Simulation summary

Crystal	Case	Functional	Remark	Vertical -1 → -2 transition level above the valence band maximum of monolayer MoS2 [eV]	Reorganisation energy released in charge state -2 after vertical charge transition from -1 [eV]	Vertical -2 → -1 transition level above the valence band maximum of monolayer MoS2 [eV]	Reorganisation energy released in charge state -1 after vertical charge transition from -2 [eV]	Mass-weighted displacement ΔQ between charge states -1 and -2 [amu^½ Å]
a Mo vacancy near the interface of amorphous HfO2 on monolayer MoS2	3.0 Å into the monolayer MoS2 from interface 1, at a site bonded to 6 S	HSE06+D3(BJ)	one site in one model; a metastable level; the carrier is trapped on other atoms nearby; not converged with the cell's size; this method missed its lab check	1.68	0.21	1.24	0.23	2.1